Simulation summary

## TiTe4 (P4/mcc)
BEEF-vdW results
volume per atom: 30 Å³/atom

## MgTiAu4 (Cmmm)
DFT-PBEsol results
θD from the mean sound velocity: 235.5 K

## K2WO4 (potassium orthotungstate) (Fd-3m)
PET-MAD-S 1.6 (machine-learned potential) results
bulk modulus K: 44 GPa

## Ta5Pd (Cmmm)
HSE03 results
remark: without LO-TO splitting
top zone-centre optical mode: 182 cm⁻¹